compound & symmetry & method & remark & result & measured \\
\hline
Hf(0001)/δ-MoN-structured MoN(10−11) stack & - & r²SCAN+rVV10 & - & separation between the metal and substrate slabs 1.58 Å & - \\
In3Au on top of amorphous ZrO2 & - & r²SCAN & a learned potential made the glass; this method failed a lab check: effective work function on HfO₂ & WF_eff 3.983 eV & - \\
trigonal Mg(OH)2(0001)/cubic Pd(111) interface & - & r²SCAN+rVV10 & this method missed its lab check & out-of-plane high-frequency dielectric constant of the film 2.56 & - \\
crystalline NbPt on top of amorphous Al2O3 & - & r²SCAN & a learned potential made the glass; this method failed its lab check & WF_eff 4.459 eV & - \\
Na/AlN(10-10) interface & - & r²SCAN with HSE06 band edges & this method failed its lab check & n-type Schottky barrier 2.31 eV; p-type Schottky barrier 3.30 eV & - \\
LaAlO3 & R-3c & HSE06 & - & calculated band gap with SOC 5.24 eV & band gap = 5.6 eV (perovskite) \\
tetragonal Mn2Au(001)/orthorhombic BiGaO3(001) interface & - & r²SCAN+rVV10 & this method failed a lab check: work of separation & work of separation W_sep 1.91 J m⁻² & - \\
crystalline WZr on top of amorphous ZrO2, interfacial oxygen 7 nm⁻² & - & r²SCAN with HSE06 band edges & a learned potential made the glass; doubtful & p-type Schottky barrier 4.212 eV & - \\